First-principles data

At the r2SCAN+rVV10 level, the reaction O-H* + Mo(NtBu)2(NMe2)2 → O-Mo(NtBu)2(NMe2)* + HNMe2 (Mo(NtBu)2(NMe2)2 = bis(tert-butylimido)bis(dimethylamido)molybdenum) on OH-terminated amorphous HfO2 (6.7 OH nm⁻²) (2.39 nm² periodic slab model) (remark: one patch of a glass that a learned potential made) shows an interatomic distance across the newly formed Mo–O bond in the relaxed product of 1.95 angstrom.
According to transition-state theory on rev-vdW-DF2//r2SCAN+rVV10, dicobalt hexacarbonyl tert-butylacetylene adsorbed on a full inhibitor layer of aniline (bound by aniline → C6H6N* + ½ H2; 5.4 per nm²), less one molecule per cell, on clean Cu(111) surface (1.48 nm² periodic slab model) (remark: not checked against measurements; with estimated vibrations) has an Arrhenius Ea for molecular desorption at 250 °C of 0.62 eV, a log10 of the rate constant for non-dissociative desorption in s⁻¹ at 150 °C of 11.5 and a log10 of the rate constant for non-dissociative desorption in s⁻¹ at 250 °C of 12.9.
According to r2SCAN+rVV10, Mo(CO)6 adsorbed on a full inhibitor layer of 1-octanethiol (bound by OctSH → C8H17S* + ½ H2; 5.6 per nm²) on TiN(100) (clean surface) (1.78 nm² periodic slab model) (remark: not checked against measurements) has an adsorption energy for molecular (undissociated) adsorption, negative if favorable of -0.31 eV.
According to optB88-vdW//r2SCAN+rVV10, the reaction RuO4 → RuO4* (between the inhibitors) at a full inhibitor layer of butanoic acid (bound by nPrCOOH → C4H7O2* + ½ H2; 6.3 per nm²) on bare Ru(0001) (1.57 nm² cell) (remark: not checked against measurements; the inhibitors move aside, over an unknown barrier; the top may be a constrained point on the way into the layer) has an energy of the transition state with respect to the separated reactants of 1.72 eV.
At the transition-state theory on optB88-vdW//r2SCAN+rVV10 level, the reaction C2F3O* → CF3* + CO* at a full inhibitor layer of CF3COOH (bound by CF3COOH → C2OF3* + O* + ½ H2; 3.4 per nm²) on clean W(110) surface (1.48 nm² periodic slab model) (remark: r2SCAN+rVV10 missed its lab check on layers' densities and losses; the products may lie far above their lowest places; with estimated vibrations) shows a log10(k_−1/s⁻¹) for the reverse step at 250 °C of 6.1.
At the r2SCAN+rVV10 level, the reaction O-H* + Cu(hfac)2 → O-Cu(hfac)* + Hhfac (Cu(hfac)2 = bis(hexafluoroacetylacetonato)copper) on methylated amorphous SiO2 (a model of SiOCH), with 2.8 Si-CH3 and 1.4 OH per nm² (2.90 nm² cell) (remark: not checked against measurements; one patch of a glass that a learned potential made; the slab may have a lower form) shows an overall energy change of reaction from isolated reactants to isolated products of 0.43 eV.